Cu6Zn5Ge (space group P2/m); OFR2; DOS within ~0.4 eV of E_F 0.252 states/eV per atom
Sc2Hf2Co3 (space group R-3m); PET-OMat-S (machine-learned potential); lowest zone-center optical phonon frequency (negative if imaginary) 111.5 cm^-1
Li2Tl (space group Cmcm), substitutional In on the Tl site (InTl), sublattice concentration 1/12; r²SCAN; a-axis lattice constant 4.690 angstrom; unit-cell edge length b 10.20 angstrom; c-axis length 4.743 angstrom; mean dopant–neighbour distance over the 14 closest atoms 3.099 angstrom; ΔV_atom/V_atom -0.162 %
orthorhombic MgSiN2 (space group Pna2_1); HSE06; calculated widest band gap in the vicinity of the Fermi level 5.555 eV; calculated occupied-unoccupied gap 5.555 eV [observed: band gap = 5.6 eV (X-ray emission and absorption)]
La2RhSe (space group R-3m), (11-20) facet, 8.2 Å slab; r²SCAN (remark: doubtful: the average over energy may be far from the value at the Fermi level itself, and can even change the other way); DOS within ~0.2 eV of E_F 0.686 states/eV per atom
ordered Ga0.875Al0.125As (space group R3); r²SCAN; a-axis lattice constant 9.851 angstrom; c-axis length 12.05 angstrom
Sr3PbTe4 (space group P4/mmm), (110) facet, 16.4 Å slab; LDA; E_vac − E_VBM 4.72 eV
CuCo2Ge2 (space group P2/c); HSE06; DOS within ~0.4 eV of E_F 0.209 states/eV per atom; spin polarization near the Fermi level 20.11 %; maximum site-projected spin moment 1.681 μ_B
LaIrSn3 (space group I4mm), (100) facet, 9.5 Å slab; HSE06; calculated band-gap energy 0.00 eV
Bi2SO6 (space group C2/c), substitutional H on the O site (HO) (site 1 of 3), 2.78% H doping; MGGAC; total spin magnetic moment of the cell 1.011 μ_B; maximum site-projected spin moment 0.446 μ_B
Rh8Pt3 (space group C2/m), substitutional Au on the Rh site (AuRh) (site 1 of 4), sublattice concentration 1/24; PET-OMat-S (machine-learned potential); energy of substitution 0.61 eV
CoSeBr (space group P-1), Bi substituting for Se, 1 in 12; r2SCAN+rVV10; total spin magnetic moment of the cell 1 μ_B; maximum site-projected spin moment 0.603 μ_B
ZnAlNO (space group Pca21); LDA; electron band mass 0.29 m0
In3PAsSb (space group Pmm2), neutral Sb on the As site (SbAs) (site 1 of 2), 24-atom supercell, referenced to the pure elements; vdW-DF (remark: doubtful: it includes the strain energy of another functional's geometry); formation enthalpy 0.73 eV
InAl3P2As2 (space group Cm), (010) surface, 10.0 Å film; HSE06; E_surf 0.81 J/m^2
ordered BAl1.5In1.5Sb2As2 (space group C2); r²SCAN; mean bond length at the Al site for 4-fold coordination 2.588 angstrom; mean bond length at the In site for 4-fold coordination 2.696 angstrom
Fe6IrGa (space group R-3m), neutral vacancy on the Ir sublattice (VIr), 32-atom supercell, referenced to the pure elements; r²SCAN; formation enthalpy 2.55 eV
Sc2AsPO6 (space group R3m); GGA-PBEsol; static k value 9.6
RuCo2Ni3Al6 (space group P2/m); GGA-PBEsol; a-axis lattice constant 6.316 angstrom; unit-cell edge length b 2.938 angstrom; c-axis length 8.035 angstrom; angle between the a and c axes of the conventional cell 107.4 degrees
Zr3Ru2Sn3 (space group P-62m); PBEsol+DMFT; largest long-lived d-shell local moment in the paramagnetic state 0.068 μ_B; instantaneous d-shell moment (maximum over sites) 1.482 μ_B; m*/m_band 1.055
Hf3Co2Au3 (space group P-62m), (10-10) facet, 6.0 Å slab; r²SCAN; calculated band-gap energy 0.00 eV
CaAg2GeSi (space group I4mm), neutral Ge on the Si site (GeSi), 25-atom supercell, referenced to the pure elements; r2SCAN+SOC; formation enthalpy -0.05 eV
Hf5Ru3 (space group P4/mmm), substitutional Au on the Ru site (AuRu) (site 1 of 2), sublattice concentration 1/12; MS-PBEl (remark: doubtful: it includes the strain energy of another functional's geometry); energy of substitution 0.47 eV
ordered Hf0.25Zr0.5Ti0.25N (space group P3m1), neutral Hf on the Ti site (HfTi), 32-atom supercell, referenced to the pure elements; r2SCAN-L (remark: doubtful: it includes the strain energy of another functional's geometry); formation enthalpy -0.44 eV